Task: estimate the DFT (r2SCAN) result for CaHfGe2 (P21/m).
Answer: density 7.31 g/cm³, energy above competing phases 168 meV/atom, cohesive energy 4.61 eV/atom and states at Fermi level 0.45 per eV per atom

Task: estimate the DFT (r2SCAN) result for VCuO₂(011̄2) surface (R3̄m, #166).
Answer: surface energy 0.99 J/m²

Q: What does r2SCAN+rVV10 give for Rh₄SiSe₇ (R3, #146) (nonmagnetic calculation)?
A: The density is 7.71 g/cm³, the cohesive energy is 4.46 eV/atom and the states at Fermi level is 0.51 per eV per atom.

Task: estimate the PBEsol+DMFT at 600 K with a fixed double counting result for CoLaSi (P4/nmm, #129) (double counting: fixed, bands: pbesol, kelvin: 600).
Answer: magnetic ions' share of the states at the poorer edge of the gap by DMFT, taken as 0 if there is no gap or a wide band sets it 0.00 %

Task: estimate the r2SCAN+U result for WVO₄ (Cmmm, #65).
Answer: net moment 0.50 μB per atom

Q: What does DFT (r2SCAN) give for Heusler Co2FeIn (Fm-3m)?
A: The energy of formation is 0.04 eV per atom.

Q: What does r2SCAN+U give for TiHfAuO₅ (P2₁/c, #14)?
A: The computed band gap is 1.49 eV.

Task: estimate the DFT (PBEsol) result for NbFeB2 (Pnma).
Answer: shear modulus 189 GPa and Young's modulus 464 GPa

Q: What does r2SCAN+rVV10 give for Sb2TeS2 (Pnma)?
A: The net moment is 0.00 μB per atom.

Q: What does r2SCAN+rVV10 give for ScAuMgSiS₄ (R3̄, #148)?
A: The net moment is 0.00 μB per atom.

Q: What does r2SCAN+rVV10 give for Au2SnO4 (P-1)?
A: The volume is 13.2 Å³ per atom.

Q: What does r2SCAN+rVV10 give for MgZr2SnO6 (Pc)?
A: The volume is 13.2 Å³ per atom.

Task: estimate the DFT (r2SCAN) result for HfYGe₂N₅ (P2₁/m, #11).
Answer: net moment 0.00 μB per atom

Q: What does diffusion Monte Carlo on cohesion (with LDA's fixed nodes, against r2SCAN) give for BaMgO2 (P3121)?
A: The correction by diffusion Monte Carlo to the cohesive energy is -0.15 eV per atom.

Task: estimate the DFT (r2SCAN) result for Fe₂Ge (Pbcm, #57).
Answer: largest atomic moment 2.79 μB, magnetisation 1.53 T, size of the spin polarisation at Fermi level 58 % and lead of parallel spins over the best other order 26 meV per magnetic atom

Q: What does hybrid DFT (HSE06) give for ReSi₂O₆ (P3̄1m, #162)?
A: The computed band gap is 2.82 eV.

Q: What does hybrid DFT (HSE06) give for HfPb₂O₄ (Pbam, #55)?
A: The computed band gap is 3.00 eV.

Task: estimate the r2SCAN+rVV10 result for lithium tetraiodoindate(011) surface (P2₁/c, #14).
Answer: ionization potential 6.66 eV

Task: estimate the DFT (r2SCAN) result for Mn₃B (Pnma, #62).
Answer: bulk modulus 104 GPa

Task: estimate the DFT (r2SCAN) result for FeInReO6 (P-421m).
Answer: shear modulus 79 GPa and Young's modulus 209 GPa

Task: estimate the DFT (r2SCAN) result for PtPdCo₆ (P6̄m2, #187).
Answer: shear modulus 89 GPa and Young's modulus 235 GPa

Task: estimate the r2SCAN+rVV10 result for ScAs₃Se₆ (R3, #146).
Answer: energy of formation -0.52 eV per atom

Task: estimate the hybrid DFT (HSE06) result for Re₈Ca₄SrBa₃O₂₄ (Pmm2, #25).
Answer: largest atomic moment 1.32 μB, magnetisation 0.00 T and lead of parallel spins over the best other order -392 meV per magnetic atom

Task: estimate the r2SCAN+rVV10 result for AgCoAs (P4/nmm, #129).
Answer: largest atomic moment 0.71 μB, magnetisation 0.18 T, size of the spin polarisation at Fermi level 58 % and lead of parallel spins over the best other order 13 meV per magnetic atom